According to r²SCAN+rVV10, a neutral Te vacancy in Cd3In2Te6 [C2] has a change in net spin moment caused by a single vacancy of 0.00 μ_B.

According to r²SCAN+rVV10, a neutral thallium vacancy in Tl₃HoSe₃ [P2₁/m, No. 11] (remark: 4f moments left out) has a change in net spin moment caused by a single vacancy of 0.00 μ_B.

According to r²SCAN+U, a neutral tellurium vacancy in BaFeTeO₆ [P312, No. 149] has a change in net spin moment caused by a single vacancy of 0.00 μ_B.

According to r²SCAN+rVV10, a neutral mercury vacancy in Hg₄TeSe₂S [I4̄2m, No. 121] has a change in net spin moment caused by a single vacancy of 0.00 μ_B.

According to r2SCAN meta-GGA, a neutral O vacancy in Mg2NiIrO6 [P21/c] has a change in net spin moment caused by a single vacancy of -1.98 μ_B.

At the r2SCAN meta-GGA level, a neutral O vacancy in Sc2Ge2O7 [Fd-3m] shows a change in net spin moment caused by a single vacancy of 0.00 μ_B.

At the r2SCAN meta-GGA level, a neutral Pd vacancy in Ti3Pd [P4/mmm] shows a change in net spin moment caused by a single vacancy of 1.24 μ_B.

At the r2SCAN meta-GGA level, a neutral N vacancy in Ac3N2 [R-3m] shows a change in net spin moment caused by a single vacancy of 0.00 μ_B.